{"formula": "Zn3Cd2S2Te3", "sg": "Cm", "xc": "r²SCAN", "electron effective mass [electron masses]": 0.12}
{"formula": "orthorhombic Hf3WO8", "sg": "Immm", "xc": "PBEsol+SOC", "density of states within about 0.4 eV of the Fermi level [states/eV per atom]": 0.445}
{"formula": "tetragonal BVO4", "sg": "I41/amd", "xc": "GGA-PBEsol", "elastic Debye temperature [K]": 1046}
{"formula": "TiVSn2O8", "sg": "Immm", "xc": "HSE", "calculated band gap [eV]": 3.0}